We ran r²SCAN+rVV10 on melt-quenched amorphous Si$_{0.91}$Sr$_{0.09}$O$_{0.472}$N$_{0.959}$ (remark: a learned potential made the glass; this method failed its lab check; its conductivities tend to be low) and found that its Allen-Feldman thermal conductivity (100 K) is 0.406 W/(m K), its Allen-Feldman thermal conductivity (150 K) is 0.645 W/(m K), its Allen-Feldman thermal conductivity (200 K) is 0.829 W/(m K), its Allen-Feldman thermal conductivity (250 K) is 0.968 W/(m K), its Allen-Feldman thermal conductivity (400 K) is 1.22 W/(m K) and its Allen-Feldman thermal conductivity (500 K) is 1.30 W/(m K).

We ran r²SCAN+rVV10 on amorphous Hf53Zr26Al13Ba8 oxynitride with 28% N (remark: a learned potential made the glass; this method failed its lab check; its conductivities tend to be low) and found that its Allen-Feldman thermal conductivity (100 K) is 0.377 W/(m K), its Allen-Feldman thermal conductivity (150 K) is 0.518 W/(m K), its Allen-Feldman thermal conductivity (200 K) is 0.626 W/(m K), its Allen-Feldman thermal conductivity (250 K) is 0.705 W/(m K), its Allen-Feldman thermal conductivity (400 K) is 0.835 W/(m K) and its Allen-Feldman thermal conductivity (500 K) is 0.876 W/(m K).

When amorphous La59Hf41 oxynitride with 28% N is calculated with r²SCAN+rVV10 (remark: a learned potential made the glass; this method failed its lab check; its conductivities tend to be low), the Allen-Feldman thermal conductivity (600 K) is 0.823 W/(m K).

When amorphous Hf68Si32 oxynitride with 22% N is calculated with r²SCAN+rVV10 (remark: a learned potential made the glass; this method failed its lab check; its conductivities tend to be low), the Allen-Feldman thermal conductivity (100 K) is 0.344 W/(m K), the Allen-Feldman thermal conductivity (150 K) is 0.465 W/(m K), the Allen-Feldman thermal conductivity (200 K) is 0.558 W/(m K), the Allen-Feldman thermal conductivity (250 K) is 0.628 W/(m K), the Allen-Feldman thermal conductivity (400 K) is 0.751 W/(m K) and the Allen-Feldman thermal conductivity (500 K) is 0.793 W/(m K).

We ran r²SCAN+rVV10 on amorphous Ga12Se74Te14 (remark: a learned potential made the glass; this method failed its lab check; its conductivities tend to be low) and found that its Allen-Feldman thermal conductivity (600 K) is 0.147 W/(m K).

We ran r²SCAN+rVV10 on amorphous Ta71Hf17Zr12 oxide (remark: a learned potential made the glass; this method failed its lab check; its conductivities tend to be low) and found that its Allen-Feldman thermal conductivity (100 K) is 0.368 W/(m K), its Allen-Feldman thermal conductivity (150 K) is 0.498 W/(m K), its Allen-Feldman thermal conductivity (200 K) is 0.594 W/(m K), its Allen-Feldman thermal conductivity (250 K) is 0.665 W/(m K), its Allen-Feldman thermal conductivity (400 K) is 0.788 W/(m K) and its Allen-Feldman thermal conductivity (500 K) is 0.828 W/(m K).

We ran r²SCAN+rVV10 on amorphous Si34Se66 (remark: a learned potential made the glass; this method failed its lab check; its conductivities tend to be low) and found that its Allen-Feldman thermal conductivity (100 K) is 0.131 W/(m K), its Allen-Feldman thermal conductivity (150 K) is 0.149 W/(m K), its Allen-Feldman thermal conductivity (200 K) is 0.160 W/(m K), its Allen-Feldman thermal conductivity (250 K) is 0.167 W/(m K), its Allen-Feldman thermal conductivity (400 K) is 0.178 W/(m K) and its Allen-Feldman thermal conductivity (500 K) is 0.180 W/(m K).

When melt-quenched amorphous 34.5SiO$_2$-14.9Ga$_2$O$_3$-28.7ZnO-21.8WO$_3$ (mol%) is calculated with r²SCAN+rVV10 (remark: a learned potential made the glass; this method failed its lab check; its conductivities tend to be low), the Allen-Feldman thermal conductivity (600 K) is 0.642 W/(m K).

We ran r²SCAN+rVV10 on melt-quenched amorphous 55.5La$_2$O$_3$-26.4Al$_2$O$_3$-18.2BaO (mol%) (remark: a learned potential made the glass; this method failed its lab check; its conductivities tend to be low) and found that its Allen-Feldman thermal conductivity (100 K) is 0.395 W/(m K), its Allen-Feldman thermal conductivity (150 K) is 0.519 W/(m K), its Allen-Feldman thermal conductivity (200 K) is 0.601 W/(m K), its Allen-Feldman thermal conductivity (250 K) is 0.655 W/(m K), its Allen-Feldman thermal conductivity (400 K) is 0.736 W/(m K) and its Allen-Feldman thermal conductivity (500 K) is 0.759 W/(m K).

When amorphous La54Y24Al22 oxynitride with 48% N is calculated with r²SCAN+rVV10 (remark: a learned potential made the glass; this method failed its lab check; its conductivities tend to be low), the Allen-Feldman thermal conductivity (100 K) is 0.390 W/(m K), the Allen-Feldman thermal conductivity (150 K) is 0.518 W/(m K), the Allen-Feldman thermal conductivity (200 K) is 0.606 W/(m K), the Allen-Feldman thermal conductivity (250 K) is 0.665 W/(m K), the Allen-Feldman thermal conductivity (400 K) is 0.752 W/(m K) and the Allen-Feldman thermal conductivity (500 K) is 0.778 W/(m K).

When melt-quenched amorphous Si$_{54}$C$_{46}$ (mass density 2.253 g cm⁻³) is calculated with r²SCAN+rVV10 (remark: a learned potential made the glass; this method failed its lab check; its conductivities tend to be low), the Allen-Feldman thermal conductivity (600 K) is 1.04 W/(m K).

When melt-quenched amorphous 51ZnO·49SnO$_2$ is calculated with r²SCAN+rVV10 (remark: a learned potential made the glass; this method failed its lab check; its conductivities tend to be low), the Allen-Feldman thermal conductivity (100 K) is 0.463 W/(m K), the Allen-Feldman thermal conductivity (150 K) is 0.610 W/(m K), the Allen-Feldman thermal conductivity (200 K) is 0.709 W/(m K), the Allen-Feldman thermal conductivity (250 K) is 0.777 W/(m K), the Allen-Feldman thermal conductivity (400 K) is 0.882 W/(m K) and the Allen-Feldman thermal conductivity (500 K) is 0.913 W/(m K).